(100)-oriented W3Ta surface [Immm, no. 71], film thickness 9.5 Å by LDA (remark: doubtful: it includes the strain energy of another functional's geometry) => surface energy γ 4.57 J m⁻²
(001)-oriented rock-salt scandium arsenide surface, film thickness 8.1 Å by PBEsol => surface energy γ 0.80 J m⁻²
(110)-oriented Al2Ru3Ta surface [P4/mmm, no. 123], film thickness 6.5 Å by rVV10 (remark: doubtful: it includes the strain energy of another functional's geometry) => surface energy γ 2.56 J m⁻²
(110)-oriented Zn3NiPt surface [C2/c, no. 15], film thickness 8.2 Å by WC (remark: doubtful: it includes the strain energy of another functional's geometry) => surface energy γ 1.54 J m⁻²
(110)-oriented double perovskite OsYBa2O6 surface, film thickness 8.8 Å by r2SCAN (remark: not the ground state) => surface energy γ 1.56 J m⁻²
Ti4NiZn [P4/mmm], (110) surface, 4.2 Å film by r2SCAN+rVV10 (remark: doubtful: it includes the strain energy of another functional's geometry) => surface energy γ 2.20 J m⁻²
(110)-oriented AlCu4Y5 surface [P4/mmm, no. 123], film thickness 7.3 Å by HSE06 (remark: doubtful: it includes the strain energy of another functional's geometry) => surface energy γ 1.18 J m⁻²
(010)-oriented ordered In0.6Al0.4P surface [C2/m, no. 12], film thickness 3.7 Å by PBEsol => surface energy γ 0.63 J m⁻²